Simulation summary

Pt2AuGa2 (P4/mbm), (100) surface, 14.8 Å film by PBEsol → density of states within about 0.2 eV of the Fermi level 0.279 states/eV per atom
BaIrP (Cmce), (001) surface, 11.5 Å film by r2SCAN+SOC → density of states within about 0.2 eV of the Fermi level 0.714 states/eV per atom
thortveitite-type Sc<sub>2</sub>Ge<sub>2</sub>O<sub>7</sub>(110) surface, film thickness 15.4 Å by PBEsol → theoretical smallest direct gap 4.041 eV
Fe4TiSi3 (P4/mmm), neutral Si vacancy (site 3 of 3), 32-atom cell, from the pure elements by PET-OMAD-S (machine-learned potential) → formation energy 2.36 eV